- GaAlP2 in R3m: DFT-r2SCAN piezoelectric stress coefficient e$_{33}$ maximized over crystal orientation 0.08 C m⁻², effective d$_{33}$ along the optimum direction 0.6 pC/N, maximum shear piezoelectric charge constant 1.0 pC/N, hydrostatic charge coefficient d$_h$ (absolute value) 0.0 pC/N, max. longitudinal piezo voltage constant g 6.4 mV m/N, highest electromechanical coupling constant K² (thickness mode) 0.0 %
- Ba2MoO3F4 in Cc: DFT-r2SCAN peak electromechanical coupling k² of the shear thickness mode 11.7 %, maximum effective transverse piezoelectric coefficient e$_{31}$,f 0.92 C m⁻², maximum energy harvesting figure of merit 4.4 GPa
- Pt$_5$PbSi in P4/mmm, No. 123: r2SCAN + spin-orbit coupling (remark: The undoped crystal's own electrons and holes change the coefficient by 10 μV/K or more up to 10²¹ per cm³ at 300 K, up to 10²¹ at 600 K and up to 10²¹ at 900 K, and the second set's often at heavier doping and lower temperature too. Those values, of which some even have their sign reversed, hang on the overlap, and on giving electrons and holes the same relaxation time. HSE06 gives these bands no gap) thermoelectric power of the undoped crystal parallel to the a axis at 300 K 8 μV/K, thermoelectric power of the undoped crystal parallel to the a axis at 600 K 15 μV/K, thermoelectric power of the undoped crystal parallel to the a axis at 900 K 18 μV/K, intrinsic S$_{cc}$(300 K) -20 μV/K, intrinsic S$_{cc}$(600 K) -36 μV/K, intrinsic S$_{cc}$(900 K) -48 μV/K
- Cu2MgSiS4 in Pmn21, at 600 K: DFT-r2SCAN lattice contribution to the thermal conductivity parallel to a 2.5 W m-1 K-1, κ$_{ph}$ ∥ b 1.9 W m-1 K-1, κ$_L$,c 2.3 W m-1 K-1
- BaSc2S4 in Cmcm: DFT-r2SCAN average vibrational frequency of the barium atoms 95 cm^-1, average vibrational frequency of the scandium atoms 199 cm^-1, average vibrational frequency of the sulfur atoms 224 cm^-1
- ScIn(BO$_3$)$_2$ in R-3, No. 148, calculated at 600 K: DFT-r2SCAN frequency ω at which the normalized cumulative κ$_L$ reaches 50% 86 cm^-1, frequency ω at which the normalized cumulative κ$_L$ reaches 90% 244 cm^-1
- BaGe$_7$P$_{12}$ in R-3, No. 148: DFT-r2SCAN ε$_s$ 15.9
- InSiTe3 in P-31m: HSE06 + spin-orbit coupling n$_i$ at 600 K 1.7e+16 cm^-3, n$_i$ at 900 K 5.9e+17 cm^-3
- SrLaScO$_4$ in Cmc2$_1$, No. 36, valence-band holes: HSE06 + spin-orbit coupling thermopower S with 1e+18 carriers/cm³ at 600 K 758 μV/K, thermopower S with 1e+19 carriers/cm³ at 600 K 560 μV/K, thermopower S with 1e+20 carriers/cm³ at 600 K 365 μV/K, thermopower S with 1e+21 carriers/cm³ at 600 K 187 μV/K
- Co3Fe(PO4)4 in Pm: r2SCAN+U (remark: without LO-TO splitting) highest Γ-point phonon frequency 1185 cm^-1
- rhombohedral Sb2Se3 in R-3m: r2SCAN+rVV10 computed VBM–CBM gap 0.15 eV [lab value: Sb2Se3 (Pnma): band gap = 1.2 eV (300 K)]
- GaAl2C in P63/mmc: DFT-r2SCAN Drude plasma frequency in the a direction 6.5 eV, ω$_p$ (E ∥ c) 3.3 eV
- LuRh$_2$ Laves phase: DFT-r2SCAN energy below which phonons contribute half of the electrical resistivity at 77 K 12 meV
- Ba$_2$ZnO$_3$ in C2/c, No. 15, valence-band holes: r2SCAN + spin-orbit coupling thermopower S with 1e+18 carriers/cm³ at 600 K 771 μV/K, thermopower S with 1e+19 carriers/cm³ at 600 K 573 μV/K, thermopower S with 1e+20 carriers/cm³ at 600 K 374 μV/K, thermopower S with 1e+21 carriers/cm³ at 600 K 174 μV/K
- samarium(III) bromide (SmBr$_3$) in Cmcm, No. 63, calculated at 600 K: r2SCAN+rVV10 κ$_{lat}$ 1.0 W m-1 K-1, lattice contribution to thermal conductivity in the isotopically pure limit 1.0 W m-1 K-1, lattice thermal conductivity at a crystallite size of 100 nm 0.90 W m-1 K-1, lattice component of thermal diffusivity 0.74 mm²/s, volumetric specific heat at constant volume 1.41 MJ/(m³ K), specific-heat-weighted anharmonic phonon linewidth in percent of frequency 5.3
- lutetium niobate (LuNbO$_4$) in P2/c, No. 13, calculated at 600 K: DFT-r2SCAN κ$_{lat}$ 3.1 W m-1 K-1, lattice contribution to thermal conductivity in the isotopically pure limit 3.1 W m-1 K-1, lattice thermal conductivity at a crystallite size of 100 nm 2.7 W m-1 K-1, lattice component of thermal diffusivity 0.97 mm²/s, volumetric specific heat at constant volume 3.24 MJ/(m³ K), specific-heat-weighted anharmonic phonon linewidth in percent of frequency 5.1
- CaCd2Sb2 in P-3m1, electrons: r2SCAN + spin-orbit coupling (remark: The undoped crystal's own electrons and holes change the coefficient by 10 μV/K or more up to 10¹⁸ per cm³ at 600 K and up to 10¹⁹ at 900 K, and the second set's often at heavier doping and lower temperature too. Those values hang on the gap, and on giving electrons and holes the same relaxation time. r2SCAN usually makes a gap too narrow. HSE06 gives these bands a gap of 0.56 eV) maximum PF/τ at 300 K with a Seebeck coefficient of at least 100 μV/K in magnitude 13 ×10¹⁰ W/(m K² s)
- CaGeS$_2$ in Pmc2$_1$, No. 26, calculated at 600 K: DFT-r2SCAN frequency ω at which the normalized cumulative κ$_L$ reaches 50% 68 cm^-1, frequency ω at which the normalized cumulative κ$_L$ reaches 90% 210 cm^-1
- h-boron nitride in P6$_3$/mmc, No. 194, calculated at 600 K: r2SCAN+rVV10 phonon thermal conductivity in the a direction inside one 100 nm grain 140 W m-1 K-1, lattice thermal conductivity κ$_L$ of an individual 100 nm crystallite along the b axis 140 W m-1 K-1, κ$_L$ along c in a single 100 nm grain 3.2 W m-1 K-1
- zinc indium selenide (ZnIn$_2$Se$_4$) in I-4, No. 82: r2SCAN+rVV10 and r2SCAN mean energy of the longitudinal polar phonons 25 meV
- Y3SbO7 in Cmcm: DFT-r2SCAN pressure coefficient of the highest-frequency mode 5.5 cm-1/GPa, mode Grüneisen parameter γ of the highest optical phonon 1.16, lowest mode Grüneisen parameter γ$_i$, excluding modes below 50 cm-1 0.2, bulk modulus (K) 169 GPa
- SrBiCuOSe$_2$ in P2$_1$/m, No. 11: DFT-r2SCAN ω$_{max}$ 580 cm^-1, maximum longitudinal phonon frequency at the Gamma point 576 cm^-1, mean phonon frequency 154 cm^-1, Debye temperature from the mean lattice vibrational frequency 296 K, largest phonon band gap 178 cm^-1, phonon zero-point energy E$_{ZP}$ 28.7 meV/atom
- beta-potassium ditelluride, calculated at 300 K: r2SCAN+rVV10 frequency ω at which the normalized cumulative κ$_L$ of 100 nm grains reaches 50% 31 cm^-1, frequency ω at which the normalized cumulative κ$_L$ of 100 nm grains reaches 90% 56 cm^-1
- CaTiTeO$_6$ in P312, No. 149, calculated at 600 K: DFT-r2SCAN phonon thermal conductivity in the a direction inside one 100 nm grain 3.4 W m-1 K-1, lattice thermal conductivity κ$_L$ of an individual 100 nm crystallite along the b axis 3.4 W m-1 K-1, κ$_L$ along c in a single 100 nm grain 1.9 W m-1 K-1
- Nb$_6$AlTe in Pm-3, No. 200: DFT-r2SCAN (remark: without LO-TO splitting) highest Γ-point phonon frequency 284 cm^-1
- SrTcO3 in Pnma: DFT-r2SCAN Sr rms displacement from equilibrium along a, ⟨u_a²⟩^(1/2), at 298 K 0.085 angstrom, √⟨u_b²⟩ of Sr at 298 K 0.082 angstrom, square root of the c-axis mean-square displacement (MSD) of Sr at 298 K 0.081 angstrom, Tc rms displacement from equilibrium along a, ⟨u_a²⟩^(1/2), at 298 K 0.050 angstrom, √⟨u_b²⟩ of Tc at 298 K 0.051 angstrom, square root of the c-axis mean-square displacement (MSD) of Tc at 298 K 0.051 angstrom
- Y$_2$NiRhO$_6$ in P2$_1$/c, No. 14, calculated at 300 K: r2SCAN+U frequency ω at which the normalized cumulative κ$_L$ reaches 50% 61 cm^-1, frequency ω at which the normalized cumulative κ$_L$ reaches 90% 198 cm^-1
- BaTi4O9 in Pmmn: DFT-r2SCAN temperature coefficient of the conduction band edge at 300 K (fixed lattice) -0.14 meV/K, conduction band edge shift due to zero-point motion in a fixed cell -255 meV, CBM renormalization at 300 K without thermal expansion -275 meV
- BiSiSe$_3$ in R-3, No. 148, calculated at 600 K: r2SCAN+rVV10 frequency ω at which the normalized cumulative κ$_L$ of 100 nm grains reaches 50% 30 cm^-1, frequency ω at which the normalized cumulative κ$_L$ of 100 nm grains reaches 90% 77 cm^-1
- NaBa$_3$NbO$_6$ in R-3c, No. 167: DFT-r2SCAN temperature coefficient of the conduction band edge at 300 K (fixed lattice) -0.21 meV/K, conduction band edge shift due to zero-point motion in a fixed cell -202 meV, CBM renormalization at 300 K without thermal expansion -230 meV
- Ba4Au2AsP in P2/m, holes: r2SCAN + spin-orbit coupling (remark: The undoped crystal's own electrons and holes change the coefficient by 10 μV/K or more up to 10¹⁹ per cm³ at 600 K and up to 10²⁰ at 900 K, and the second set's often at heavier doping and lower temperature too. Those values, of which some even have their sign reversed, hang on the gap, and on giving electrons and holes the same relaxation time. r2SCAN usually makes a gap too narrow. HSE06 gives these bands a gap of 0.93 eV) thermopower S with 1e+18 carriers/cm³ at 600 K -158 μV/K, thermopower S with 1e+19 carriers/cm³ at 600 K 581 μV/K, thermopower S with 1e+20 carriers/cm³ at 600 K 414 μV/K, thermopower S with 1e+21 carriers/cm³ at 600 K 226 μV/K
- ZrSi$_2$O$_6$ in C2/c, No. 15: DFT-r2SCAN ω$_{max}$ 1187 cm^-1, maximum longitudinal phonon frequency at the Gamma point 1187 cm^-1, mean phonon frequency 499 cm^-1, Debye temperature from the mean lattice vibrational frequency 958 K, largest phonon band gap 16 cm^-1, phonon zero-point energy E$_{ZP}$ 92.8 meV/atom